DFT results

DFT (r2SCAN) gives tetragonal Sr<sub>2</sub>IrAgN (space group No. 123) a resistivity times mean free path along worst axis of 29.2 ×10⁻¹⁶ Ω m².

DFT (r2SCAN) predicts that tetragonal IrAl<sub>4</sub>Ge (space group No. 141) has a shear modulus of 57.2 GPa, a Young's modulus of 146 GPa, a Poisson ratio of 0.28, a density of 5.85 g/cm³, a hydrostatic bulk modulus of 110 GPa and a universal anisotropy index of 0.34.

r2SCAN shifted to the HSE06 gap+SOC gives monoclinic Ba<sub>4</sub>PdBi<sub>2</sub>Sb<sub>2</sub> (space group No. 12) a refractive index at 589 nm (nearly perpendicular to the bc plane) of 3.19, a refractive index at 589 nm (along b) of 3.74 and a refractive index at 589 nm (at 5° from c) of 4.02.

DFT (r2SCAN) gives orthorhombic MoPt<sub>2</sub> (space group No. 71) an electrons per atom (filled shells, Mo 4d) of 5.2, a band centre from the Fermi level (filled shells, Mo 4d) of -3.15 eV, an electrons per atom (filled shells, Pt 5d) of 8.8 and a band centre from the Fermi level (filled shells, Pt 5d) of -4.11 eV.

r2SCAN+rVV10 shifted to the HSE06 gap gives monoclinic Cs<sub>2</sub>NpO<sub>2</sub>S<sub>2</sub> (space group No. 12) a refractive index at long wavelengths of 2.12, an electronic permittivity of 4.48, a refractive index at 589 nm of 2.35, a birefringence at long wavelengths of 0.351, a birefringence at 589 nm of 0.703 and an onset of direct absorption at 1 per μm of 2.45 eV.

DFT (r2SCAN) gives triclinic Mg<sub>2</sub>Pd<sub>6</sub>BP (space group No. 2) a states at the Fermi level of 0.35 per eV per atom.

r2SCAN+U gives monoclinic TlAgPuBr<sub>5</sub> (space group No. 15) an other spins edge below the valence band top of 0.42 eV and an other spins edge above the conduction band bottom of 1.69 eV.

hybrid DFT (HSE06) predicts that Cs2TlAl3F12 (space group R-3m) has a calculated band gap of 6.95 eV.